First-principles data

According to r²SCAN+rVV10, wurtzite GaN co-doped with Sr (25% of cation sites) and Zr (25% of cation sites) (stress-free, one quasi-random Ga24Sr12Zr12N48 cell) (remark: not checked against measurements) has a √(C_33^D/ρ) of 5.48 km/s.

At the r2SCAN meta-GGA level, boron-doped wurtzite AlN (4.17% of cation sites) (stress-free, one quasi-random Al46B2N48 cell) shows a √(C_33^D/ρ) of 11.26 km/s.